We ran r²SCAN with half a core hole on an O atom (neighbours Ga at 1.84 Å (which has 4 O), In at 2.11 Å (5 O), In at 2.21 Å (6 O); 2.57 Å from the defect) at an O vacancy (charge 0; the missing O was bonded to 2 In and 2 Ga; nearest metals Ga at 1.8 Å, In at 1.9 Å, Ga at 2.2 Å, In at 2.7 Å and Ga at 3.3 Å) in amorphous In-Ga oxide (In:Ga = 3:1) (1 eV broadening, energy scale calibrated to ZnO's measured peak) (remark: not checked against measurements; a learned potential made the glass; it may ionize in a larger cell) and found that its peak cross-section of the O K-edge absorption (1st of 3 peaks) is 1.25 Mb, its peak cross-section of the O K-edge absorption (2nd of 3 peaks) is 0.85 Mb and its peak cross-section of the O K-edge absorption (3rd of 3 peaks) is 0.59 Mb.

We ran rev-vdW-DF2//r²SCAN+rVV10 on the reaction [C4H9S]* + RuO4 → [C4H9S]ORuO3* at a full inhibitor layer of butanethiol (bound by BuSH → C4H9S* + ½ H2; 5.6 per nm²) on pristine (100) surface of TiN (in-plane cell area 1.78 nm²) (remark: not checked against measurements; the reference layer relaxed to a lower form; the top may be a constrained point on the way into the layer) and found that its transition-state energy (relative to the separated reactants) is 0.82 eV.

We ran CCSD(T)//ωB97X-D3(BJ) on the electron-induced dipolar dissociation of gaseous CH$_{3}$CHF$_{2}$ into H⁻ and CH$_{3}$CF$_{2}$⁺ (parent molecule: 1,1-difluoroethane) (remark: not checked against measurements) and found that its thermochemical threshold energy at 0 K is 11.33 eV.

When WCl5 adsorbed on bare cubic TaN(100), distorted (coverage 0.65 per nm², intact) is calculated with vdW-DF2 (remark: the same calculation in r2SCAN+rVV10 missed its lab check; the thin slab distorts; the surface is metastable, as it has a lower form), the adsorption energy (negative if bound) is -5.48 eV.

We ran r²SCAN on F on O's site in α-quartz SiO2 (space group P3221) (charge +1) (remark: such values missed their lab check; the frozen core may make Si's shifts 10 to 20% too large) and found that its initial-state Si 2p binding-energy shift from the perfect crystal (one atom 1.7 Å from the defect's centre) is 2.13 eV, its initial-state Si 2p binding-energy shift from the perfect crystal (one atom 1.8 Å from the defect's centre) is 2.17 eV and its initial-state Si 2p binding-energy shift from the perfect crystal (one atom 3.6 Å from the defect's centre) is 0.92 eV.

We ran r²SCAN+rVV10 on tetragonal (P42/nmc) Hf0.5Zr0.5O2 with Ba on 3.12% of the cation sites and compensating vacancies on 1.56% of the O sites (clamped to the polar phase's (111) plane at +2% biaxial strain, in its own lowest orientation, one quasi-random Zr16Hf15BaO63 cell) (remark: the tetragonal cell is distorted, and is tetragonal only on average) and found that its density is 7.971 g/cm³ and its effective polar phonon frequency is 252 cm-1.

When the band of the symmetric N-H stretch of weakly hydrogen-bonded NH2 bonded to Al (6 modes per cell) on AlN(0001) with 0.75 ML NH$_{2}$ and 0.25 ML NH$_{3}$ on the top-layer Al atoms (1.0 nm² per periodic cell) is calculated with PBEsol (remark: not checked against measurements; the slab has an unscreened polarization field), the infrared intensity (per cell, field normal to the surface) is 0.2 km/mol.

We ran scalar-relativistic r²SCAN on the boron–krypton neutral-atom pair in isolation (lowest electronic state found, unrestricted calculation) and found that its expectation value of S² (0.125 Å apart) is 3.75, its expectation value of S² (0.15 Å apart) is 3.75, its expectation value of S² (0.2 Å apart) is 3.76, its expectation value of S² (0.25 Å apart) is 3.76, its expectation value of S² (0.3 Å apart) is 3.76 and its expectation value of S² (0.35 Å apart) is 3.76.

When Cu/Ir(111) (single adatom, 1.5% biaxial compression) is calculated with r²SCAN+rVV10 (remark: not checked against measurements), the hopping diffusion barrier in the easiest direction is 0.158 eV.

We ran RPBE on rescaled r²SCAN geometries on an isolated 0.99 nm thick (110) slab of copper dialuminide (CuAl$_{2}$) (space group I4/mcm, No. 140) (9-atomic-layer slab with two Al-terminated surfaces, each cleaved 1.35 Å above the underlying Al layer, top side carrying an ordered F adlayer of 4.9 × 10¹⁴ atoms/cm²) (remark: this method missed its lab check on elements' work functions) and found that its work function (mean of the top and bottom faces) is 4.26 eV.

When a Sn atom (in Cl3Sn; bonded to 3 Cl, and to Si of the surface) of reacted SnCl4 (split into Cl3Sn (on Si) and Cl (on Si)) on Si(100)-(2×1), with one H on each dimer atom (coverage 0.85 per nm²) is calculated with r²SCAN ΔSCF on r²SCAN+rVV10 geometries (remark: not checked against measurements; other products may be lower), the core-level Sn 3d5/2 binding-energy shift (relative to Sn bonded to 4 Cl in gaseous SnCl4) is -3.39 eV, the initial-state part of the Sn 3d5/2 shift (relative to Sn bonded to 4 Cl in gaseous SnCl4) is -1.46 eV and the final-state (screening) part of the Sn 3d5/2 shift (relative to Sn bonded to 4 Cl in gaseous SnCl4) is -1.93 eV.

When glide by [100] on the (010) slip plane of platinum silicide (PtSi) (space group Pnma, No. 62) (slip between adjacent atomic layers 1.80 Å apart, cell setting with b < a < c) is calculated with LDA on r²SCAN geometries (remark: not checked against measurements), the unstable stacking fault energy (relaxed only along the normal) is 1876 mJ/m².

We ran transition-state theory on RPBE with PBEsol's prefactor on a lone Ru adatom on the Cr-alloyed Mo(110) surface, with Cr in 25% of top-layer sites (remark: not checked against measurements; the added element's arrangement is assumed; the prefactor is assumed, and may be tenfold off) and found that its rate per path of exchange with a surface atom (25 °C) is 3.4e-21 s⁻¹, its rate per path of exchange with a surface atom (100 °C) is 1.3e-14 s⁻¹, its rate per path of exchange with a surface atom (250 °C) is 4.3e-07 s⁻¹ and its rate per path of exchange with a surface atom (400 °C) is 0.0062 s⁻¹.

We ran ωB97M-V//r²SCAN+rVV10 on the reaction N-H* + AlMe2(OiPr) → N-AlMe(OiPr)* + CH4 (AlMe2(OiPr) = isopropoxodimethylaluminium) on NH$_{2}$/NH-terminated amorphous Si$_{3}$N$_{4}$ (4.3 NH$_{2}$/nm², 4.3 NH/nm²) (in-plane cell area 1.16 nm²) (remark: r2SCAN+rVV10 missed its lab check on barriers; its edge-sharing tetrahedra may be unusually reactive; one patch of a glass that a learned potential made; the slab has a lower form) and found that its activation barrier (from the adsorbed state) is 1.47 eV and its transition-state energy (relative to the separated reactants) is -0.53 eV.

We ran transition-state theory on ωB97M-V//r²SCAN+rVV10 on the reaction [C2H3O2]* + MoO2Cl2 → Cl* + [C2H3O2]MoO2Cl* at a full inhibitor layer of acetic acid (bound by AcOH + OH* → C2H3O2* + H2O; 4.5 per nm²), less one molecule per cell, on hydroxylated (-111) surface of monoclinic ZrO$_{2}$, with 4.5 bridging OH groups per nm² (A = 1.33 nm², P = 10 Pa) (remark: not checked against measurements; from a constrained structure, not a true saddle; the constraint may raise the top; with estimated vibrations) and found that its log10 of the rate constant of the reaction from the adsorbed state in s⁻¹ (400 °C) is -1.8.

When a Ga atom (bonded to 4 O; 3.61 Å from the defect) at interstitial H (charge -1; as a hydroxyl; nearest metals Ga at 2.5 Å, In at 2.7 Å, In at 2.9 Å, In at 2.9 Å and Zn at 3.0 Å) in amorphous InGaZnO4 is calculated with HSE06 on r²SCAN geometries (remark: such values missed their lab check; a learned potential made the glass; it may ionize in a larger cell; metals trap two of the electrons, and in HSE06 such forms are almost never as stable as charge +1; includes a lasting rearrangement of the glass), the quadrupole coupling C_Q of ⁷¹Ga is 26.7 MHz.

We ran PBEsol (partly with r²SCAN force constants) + T-matrix and Boltzmann transport on substitutional Na on the Zn site in wurtzite zinc oxide (space group P6$_{3}$mc, No. 186) (direction-averaged, q = -1, n$_{def}$ = 1e20 cm⁻³, carrier-phonon scattering not included) (remark: the same calculation in r2SCAN missed its lab check on dopants that give free carriers; the defect's scattering is probably a little low) and found that its lattice thermal conductivity at 300 K (with only the defect's force-constant change) is 37.1 W/(m K).

We ran HISS on substitutional Mo on the In site in bixbyite indium oxide (at the In site with 6 O neighbors (average distance 2.19 Å), spin moment 1 μB in the +2 charge state and 2 μB in the +1 charge state, with the +2 charge state in a metastable structure) (remark: the host also self-traps holes; such values missed their lab check) and found that its vertical emission energy if radiative (hole capture at charge +1) is 1.39 eV and its vertical photoionization energy (hole release from charge +2) is 3.47 eV.

We ran ωB97M(2) with measured sublimation enthalpies and rev-vdW-DF2's formation energy of the solid on the reaction 3 RhCp(CO)2(g) + 4 SiH4(g) → Rh3Si4(s) + 3 CpH(g) + 6 CO(g) + 13/2 H2(g) (remark: the same calculation in ωB97M-V missed its lab check) and found that its reaction enthalpy at 298 K is -2.53 eV.

When gaseous InMe2(NHiPr) is calculated with PBE0-D3(BJ), the In-C distance (centre to ligand) is 2.151 Å, the In-N distance (centre to ligand) is 2.027 Å, the intrinsic atomic orbital charge on the central In is 0.99 e and the Bader charge on the central In is 1.33 e.

We ran HSE06 on interstitial Co in m-hafnium oxide (ground-state configuration in each charge state) (remark: the supercell may bias an open shell's anisotropy; not checked against measurements) and found that its change in formation energy at a hydrostatic volume change of -1.5% (charge +2, Fermi level at the valence band top) is 99 meV, its change in formation energy at a hydrostatic volume change of +1.5% (charge +2, Fermi level at the valence band top) is -122 meV, its change in formation energy at -2% biaxial strain in the (001) plane (charge +2, Fermi level at the valence band top) is 158 meV, its change in formation energy at +2% biaxial strain in the (001) plane (charge +2, Fermi level at the valence band top) is -222 meV, its change in formation energy at -1% strain under uniaxial stress along [100] (charge +2, Fermi level at the valence band top) is 18 meV and its change in formation energy at +1% strain under uniaxial stress along [100] (charge +2, Fermi level at the valence band top) is -25 meV.

When the gas-phase reaction between SiH$_{2}$Cl$_{2}$ and SiCl$_{3}$ yielding SiH$_{2}$Cl and SiCl$_{4}$ by abstraction is calculated with CCSD(T)//ωB97X-D3(BJ) (remark: the same calculation in ωB97M-V missed its lab check on activation energies), the activation enthalpy at 298 K (from separated reactants, doublet path) is 80.4 kJ/mol.

We ran PBE0-D3(BJ)//ωB97X-D3(BJ) on loss of neutral OH on electron ionization of gas-phase P(OH) to leave P⁺ and 2 free electrons (remark: not checked against measurements) and found that its thermochemical threshold energy at 0 K is 14.28 eV.

We ran ωB97X-D3(BJ) on the reactant-side complex (gas-phase oxidative addition, Ru(CO)$_{3}$ + SiH$_{2}$Cl$_{2}$ → Ru(SiH$_{2}$Cl)Cl(CO)$_{3}$) (singlet state) and found that its entropy at 298 K and 1 bar relative to the separated reactants is -157.8 J/(mol K) and its total Hirshfeld charge on the first reactant's atoms is -0.19 e.